Computed values

fcc Cu Σ3(111)[1-10] symmetrical tilt grain boundary with Zr solute, areal solute density 1/0.66 nm⁻² / RPBE (remark: only its sign in r2SCAN was checked against measurements) / Rice-Wang change in the work of separation per solute atom (negative if embrittling) (solute at its most stable site on either fracture surface): -0.04 eV